Simulation summary

We ran rev-vdW-DF2 on CH3Br adsorbed on Mo(321) (remark: this method missed its lab check) and found that its adsorption energy ΔE_ads (exothermic negative) is -1.03 eV and its energy of formation from CH4(g), HBr(g) and H2(g) is -0.27 eV.
We ran HSE06-D3//r²SCAN+rVV10 on MoOCl4 adsorbed on amorphous SiO2 with 4.1 F per nm² (coverage 0.69 per nm², intact) (remark: not checked against measurements; one small patch, and a learned potential made the glass; the surface is metastable, as it has a lower form; at best metastable, as a reacted form is lower in r2SCAN+rVV10) and found that its adsorbate binding energy E_b (more negative = stronger binding) is -0.88 eV.